{"formula": "AlRu₂Sc₂", "sg": "Immm", "case": "+0.8% biaxial strain in the (001) plane", "xc": "DFT-r2SCAN", "remark": "without LO-TO splitting", "highest Γ-point phonon frequency [cm⁻¹]": 354}
{"formula": "AuBaSi₃", "sg": "I4mm", "xc": "AM05", "average volume per atom [Å³ per atom]": 20.1}
{"formula": "Cu₅Sn", "sg": "R32", "xc": "DFT-HSE06", "density of states within about 0.2 eV of the Fermi energy [states/eV per atom]": 0.224}
{"formula": "B₂InMo₄P", "sg": "P6̄m2", "xc": "MACE-MPA-0 (machine-learned potential)", "remark": "without LO-TO splitting", "highest Γ-point phonon frequency [cm⁻¹]": 440}
{"formula": "Au₂In", "sg": "Fd3̄m", "xc": "r²SCAN+rVV10", "calculated energy band gap [eV]": 0.00}
{"formula": "AgBiIn₂NiSb", "sg": "C2", "case": "at 2 GPa", "xc": "GAM", "average volume per atom [Å³ per atom]": 22.2}
{"formula": "BaPdZn2Ge", "sg": "Imm2", "case": "at 2 GPa", "xc": "PET-MAD-S 1.6 (machine-learned potential)", "average volume per atom [Å³ per atom]": 20.6}
{"formula": "Pb₄SSe₂Te", "sg": "Pmm2", "xc": "DFT-r2SCAN", "a [angstrom]": 4.381, "lattice parameter b [angstrom]": 6.252, "unit cell dimension c [angstrom]": 8.918, "ρ [g/cm3]": 7.794, "nearest-neighbor distance averaged over all atoms [angstrom]": 2.992, "average nearest-neighbor distance around Pb (CN = 6) [angstrom]": 3.131}
{"formula": "Cr₃V₂", "sg": "I4/mmm", "case": "-1% biaxial strain in the (110) plane", "xc": "DFT-r2SCAN", "density of states within about 0.2 eV of the Fermi energy [states/eV per atom]": 0.630, "E_strain [meV per atom]": 2.467, "average in-plane stress (tensile positive) [GPa]": -3.343}
{"formula": "Ca6Ge2O", "sg": "Fm-3m", "xc": "DFT-HSE06", "calculated energy band gap [eV]": 0.81}
{"formula": "AlAs₂B₅Sb₄", "sg": "P3m1", "xc": "DFT-r2SCAN", "ρ [g/cm3]": 5.470, "nearest-neighbor distance averaged over all atoms [angstrom]": 2.215, "a [angstrom]": 3.680, "unit cell dimension c [angstrom]": 18.58, "average distance from the B site to its 4 nearest neighbors [angstrom]": 2.231}
{"formula": "As₄BeHgSn₂", "sg": "I4̄", "xc": "PET-OMat-S+D3(BJ) (machine-learned potential)", "elastic stiffness constant C44 [GPa]": 37.14, "Poisson's ratio νH in the Hill approximation": 0.301, "vL (polycrystal) [km s⁻¹]": 3.965, "shear sound speed (polycrystalline) [km s⁻¹]": 2.115, "Debye temperature from elastic wave velocities [K]": 240.6}
{"formula": "Mg₂N₄SiSn", "sg": "I4̄2m", "case": "at 8 GPa", "xc": "HSE06+BSE", "BSE refractive index at 589 nm": 2.302}
{"formula": "AuPt₃", "sg": "I4/mmm", "xc": "DFT-PBEsol", "ab-plane ρ × λ [10⁻¹⁶ Ω m²]": 6.369, "ρλ product along [001] [10⁻¹⁶ Ω m²]": 6.553}
{"formula": "Pt₂S₆Ti", "sg": "C2/m", "xc": "HSE06+D3(BJ)", "calculated direct gap Eg,dir [eV]": 1.265}
{"formula": "Ni₄PdPt₃", "sg": "I4/mmm", "xc": "DFT-PBEsol", "density of states within about 0.2 eV of the Fermi energy [states/eV per atom]": 1.558, "degree of spin polarisation around EF [%]": -51.15, "Voigt–Reuss–Hill shear modulus [GPa]": 100.2, "aggregate Young's modulus Y (VRH) [GPa]": 264.1, "elastic stiffness constant C11 [GPa]": 394.5, "elastic stiffness constant C12 [GPa]": 150.8}
{"formula": "Cd5ZnSe2S2Te2", "sg": "Cm", "xc": "Stillinger-Weber (force field)", "Voigt–Reuss–Hill shear modulus [GPa]": 29.76, "aggregate Young's modulus Y (VRH) [GPa]": 75.72, "highest Gamma-point phonon wavenumber of the calculated cell [cm⁻¹]": 402.1, "ΔE_mix vs. Cm Cd₅ZnSe₄Te₂ and Cm Cd₅ZnS₄Te₂ [meV per atom]": -1.107, "Poisson's ratio νH in the Hill approximation": 0.272, "vL (polycrystal) [km s⁻¹]": 4.155}
{"formula": "Mg3Se2Te", "sg": "Imm2", "xc": "DFT-r2SCAN", "ρ [g/cm3]": 3.469, "nearest-neighbor distance averaged over all atoms [angstrom]": 2.610, "a [angstrom]": 4.332, "lattice parameter b [angstrom]": 12.99, "unit cell dimension c [angstrom]": 6.097, "average distance from the Mg site to its 4 nearest neighbors [angstrom]": 2.652}
{"formula": "Ir₂Si₂Sr", "sg": "I4/mmm", "xc": "DFT-r2SCAN", "ρλ product along [001] [10⁻¹⁶ Ω m²]": 15.75}
{"formula": "BiO₄Sc", "sg": "P2/c", "xc": "MACE-MPA-0 (machine-learned potential)", "average volume per atom [Å³ per atom]": 13.3}
{"formula": "F₆FrPt", "sg": "R3̄m", "case": "-1% biaxial strain in the (0001) plane", "xc": "SCAN", "calculated energy band gap [eV]": 0.00}
{"formula": "CdHgZn2S4", "sg": "Cm", "case": "+0.75% uniaxial strain along [010]", "xc": "GW (G0W0 from HSE06)", "calculated direct gap Eg,dir [eV]": 2.360}
{"formula": "OPb₂SnSr", "sg": "P4/mmm", "case": "on the lattice of Ba2SrSnO", "xc": "DFT-r2SCAN", "remark": "doubtful", "density of states within about 0.2 eV of the Fermi energy [states/eV per atom]": 0.255}
{"formula": "In2Al2NSb3", "sg": "Pmm2", "xc": "DFT-PBEsol", "density of states within about 0.2 eV of the Fermi energy [states/eV per atom]": 0.167, "Voigt–Reuss–Hill shear modulus [GPa]": 19.31, "aggregate Young's modulus Y (VRH) [GPa]": 52.42, "Poisson's ratio νH in the Hill approximation": 0.358, "theoretical Vickers hardness (Hv, empirical model) [GPa]": 2.915, "vL (polycrystal) [km s⁻¹]": 4.015}